DFT results

PbMnTe2 (C2/m, no. 12) | DFT (PBE) | volume 29.5 Å³ per atom
CdZn3S3Se (R3m), -0.5% uniaxial strain along [0001] | r2SCAN meta-GGA | calculated E_g (direct) 2.045 eV
Hf2TiS3Se3 (P3m1, no. 156), +2.4% (0001) biaxial strain, out-of-plane dimension fixed | r²SCAN0 | calculated E_g (direct) 1.837 eV
Ga2AlN2P (P3m1, no. 156), under biaxial strain of +1.5% in the (0001) plane | optB88-vdW | density of states within about 0.4 eV of the Fermi energy 0.061 states/eV per atom
CoNiCu2 (Cmmm, no. 65) | MACE-MPA-0 (machine-learned potential) | volume 11.5 Å³ per atom
ordered Hf0.5Ti0.5O2 (C2/m, no. 12), +1.5% axial strain in the [010] direction | SevenNet-0 (machine-learned potential) | elastic strain energy 1.973 meV atom⁻¹ | stress along the uniaxial loading direction (positive for tension) 3.256 GPa
cubic perovskite rubidium germanium iodide | RPBE | Poisson's ratio (Voigt–Reuss–Hill average) 0.262 | longitudinal sound speed in the polycrystalline material 2.632 km s⁻¹ | polycrystalline transverse sound velocity 1.494 km s⁻¹ | Debye temperature derived from elastic moduli 137.7 K
YSc2Al3N6 (Cm) | PET-OMat-S+D3(BJ) (machine-learned potential) | formation energy from the elements -1.53 eV per atom